{"formula": "gaseous ReF6", "case": "name: rhenium hexafluoride", "xc": "binary-encounter-Bethe (BEB) theory on G0W0 levels//ωB97X-D3(BJ)", "remark": "not checked against measurements", "100 eV total electron ionisation (EI) cross-section [Å²]": 11.0, "200 eV total electron ionisation (EI) cross-section [Å²]": 10.3, "500 eV total electron ionisation (EI) cross-section [Å²]": 6.92, "1000 eV total electron ionisation (EI) cross-section [Å²]": 4.44}
{"formula": "diamond-cubic Ge", "sg": "Fd-3m", "case": "Bi on Ge's site next to S on Ge's site, at the measured lattice, charge +1, atom: S with 3 Ge at 2.40 Å, part of the defect", "xc": "PBEsol ΔSCF on r2SCAN geometries", "remark": "such values missed their lab check, which had only other elements; one k-point can split like atoms by about 0.3 eV; less sure, as charge may have moved towards the hole", "ΔEB(S 2p) relative to S_Ge (q = 0) [eV]": 0.11}
{"formula": "titanium nitride", "sg": "Fm-3m, #225", "case": "ordered alloy with aluminum at a site fraction x = 1/8 on the titanium sublattice, neutral Ti7AlN8 cell of symmetry Fm-3m", "xc": "r²SCAN", "remark": "good to about 1 Å³", "volume change per Al atom relative to the pure host [Å3]": -2.1}
{"formula": "cerium-doped Hf0.5Zr0.5O2 in the polar Pca2_1 phase, Ce on 12.5% of cation sites", "case": "(111)-oriented film at 0% epitaxial strain, biaxial, one Hf14Zr14Ce4O64 special quasirandom structure, uniform switching through the Pbcm phase, oxygen ions passing through the cation planes", "xc": "r²SCAN", "remark": "not checked against measurements", "energy barrier for polarization reversal [meV per formula unit]": 160.0, "end-point energy difference of the switching path (final minus initial) at fixed dopant arrangement [meV per formula unit]": 0.1, "switched charge density along c divided by two (Ps) [μC/cm2]": 72.1}
{"formula": "the reaction Mo(PhEt)2* + O* → Mo(PhEt)* + cyclo[C(CH2CH3)(O)CHCHCHCHCH]* on Mo(321) precovered with 7.8 O per nm²", "case": "1.67 nm² cell, PhEt: ethylbenzene", "xc": "harmonic transition-state theory on optB88-vdW//rev-vdW-DF2", "remark": "the same calculation in rev-vdW-DF2 missed its lab check on clean surfaces' barriers; a pose with a barely broken bond is lower; an adsorbate's ring lies on the surface, and has nearly left its metal; an adsorbed state may be short-lived; the layer rearranges into a higher form than its reference, and a lower one may exist; the barrier may be far too high, as the path may not begin at the reactant's lowest pose; the path may rise further; the barrier may be too low, as DFT didn't follow the whole path; a lower path may have been missed; only an estimate, as no saddle converged; may be too fast, as any rise to the separated fragments isn't counted", "log10 of the forward rate constant in s⁻¹ at 200 °C, per site at unit coverages": -32.1, "log10 of the forward rate constant in s⁻¹ at 300 °C, per site at unit coverages": -24.6, "log10 of the forward rate constant in s⁻¹ at 400 °C, per site at unit coverages": -19.3}
{"formula": "amorphous GaZnO_x (Ga/Zn = 1/1)", "case": "O atom (bonded to 2 Ga and 2 Zn at 1.84 to 2.06 Å), melt-quench model no. 8, without defects", "xc": "r²SCAN", "remark": "such values missed their lab check; a learned potential made the glass", "electric quadrupole coupling constant C_Q of the O-17 nucleus [MHz]": -3.08, "quadrupolar asymmetry parameter ηQ": 0.23}
{"formula": "alpha-alumina", "sg": "R-3c, #167", "case": "H interstitial paired with a Hf dopant on an Al site, charge +1, spin 1/2, about C1 symmetry, nucleus: Hf with 1 H at 1.92 Å and 6 O at 1.99 to 2.11 Å, part of the defect, 1.92 Å from the atom with the most spin", "xc": "HSE06", "remark": "this charge is never the stable one; the isotropic part lacks core polarization", "Hf-177 isotropic HFCC [MHz]": 52.9, "¹⁷⁷Hf anisotropic hyperfine parameter b (A∥ = a + 2b) [MHz]": 15.6}
{"formula": "a-HfSiO4", "case": "reaction Si-O + HCl → Si-Cl + H-O of one molecule with one Si-O bond, local environment of one typical 1.65 Å bond: 4 O around the attacked Si, 1 Si and 2 Hf around the leaving O, whose remaining bonds make 95° and 127° with that bond", "xc": "PBE0-D3(BJ) on r2SCAN+rVV10 geometries", "remark": "a learned potential made the glass", "calculated band gap at Γ of the host cell before the molecule is added [eV]": 6.71}
{"formula": "wurtzite zinc oxide", "case": "Li dopant on a Zn site paired with a Cu dopant on a Zn site, charge -1, spin 1/2, about Cs symmetry, nucleus: Li with 4 O at 1.96 to 2.03 Å, part of the defect, 3.12 Å from the atom with the most spin", "xc": "r2SCAN on HSE06 geometries", "isotropic hyperfine constant a(⁷Li) [MHz]": -0.04, "dipolar HFCC A_dip of ⁷Li (A∥ = A_iso + 2A_dip) [MHz]": 1.03, "⁷Li quadrupolar coupling constant CQ [MHz]": -0.04, "spin-up minus spin-down electron count in the atom's Voronoi cell [electrons]": 0.002}
{"formula": "clean (111) surface of iridium", "case": "surface Ir atom (bonded to 9 Ir, and to C and Co of the adsorbate; 0.2 Å above the adsorbate-free surface's top heavy atom) beside reacted Co(CO)3(NO) (split into C2CoNO3 (on Ir) and CO (on Ir)), adsorbed at a surface density of 0.98 × 10¹⁴ per cm²", "xc": "r2SCAN+rVV10", "remark": "other products may be lower", "Ir-Ir bond length (min) [angstrom]": 2.68, "upper end of the Ir–Ir bond-length range [angstrom]": 2.84, "iridium–carbon bond distance to the adsorbate [angstrom]": 1.99, "iridium–cobalt bond distance to the adsorbate [angstrom]": 2.56}
{"formula": "in-diffusion of O at Mo/Si-terminated tetragonal MoSi2(110)", "case": "weakest-bound atom of a 5.6 atoms/nm² O adlayer (3 per supercell), from its preferred adsorption site to its preferred subsurface site in the top 2.15 Å, others still adsorbed", "xc": "rev-vdW-DF2 + harmonic transition-state theory", "remark": "not checked against measurements; the saddle leads to a state with another adatom moved", "log₁₀(k/s⁻¹) at 200 °C": -7.6, "log₁₀(k/s⁻¹) at 300 °C": -3.9, "log₁₀(k/s⁻¹) at 400 °C": -1.4}
{"formula": "quartz (silica)", "sg": "P3221, #154", "case": "O interstitial paired with a Zr dopant on a Si site, energetically preferred configuration in each charge state", "xc": "DD-r2SCAN", "remark": "the supercell may bias an open shell's anisotropy; not checked against measurements", "lowest principal elastic dipole moment at charge -1 and EF = Ev (positive sign: defect expands the lattice) [eV]": 1.6, "middle principal elastic dipole moment at charge -1, Fermi level at VBM (sign convention: positive expands the crystal) [eV]": 8.5, "maximum eigenvalue of the elastic dipole tensor Pij for q = -1 and EF = E_VBM (positive = expansive) [eV]": 12.0}